First-principles data

Q: What does GGA-PBEsol give for ZnGaAlSe4 in I-4, No. 82?
A: The electron band mass is 0.16 m0.

Task: estimate the rSCAN result for CaB2SnO6 in R-3, No. 148.
Answer: electron band mass 0.68 m0

Task: estimate the GGA-PBEsol result for Pb2TiSnO6 in Pmm2, No. 25 (under 6 GPa pressure).
Answer: electron band mass 0.65 m0

Task: estimate the GGA-PBEsol result for BiSi2NbO8 in I-4m2, No. 119.
Answer: electron band mass 1.25 m0